Crystal	System	Method	Remark	Log10 of the net rate per site in s⁻¹, ignoring competing reactions (150 °C)	Log10 of the net rate per site in s⁻¹, ignoring competing reactions (250 °C)	Log10 of the net rate per site in s⁻¹, ignoring competing reactions (350 °C)	Log10 of the net rate per site in s⁻¹, ignoring competing reactions (450 °C)
amorphous HfO2 with 6.7 OH per nm², carrying the product of O-H* + Ru(cymene)(chd) → O-Ru(cymene)(chd·H)*	reaction Ru(cymene)(chd·H)* + H2 → RuH(cymene)(chd·H)* + H* (with that H on an atom that held the fragment), 1.19 nm² cell, gas at 10 Pa	transition-state theory on rev-vdW-DF2//r²SCAN+rVV10	not checked against measurements; a by-product's leaving isn't counted; a lower path may exist; a product has no bond to the surface, and might desorb; one patch of a glass that a learned potential made; other bonds change too; with estimated vibrations	-12.9	-9.7	-7.5	-6.7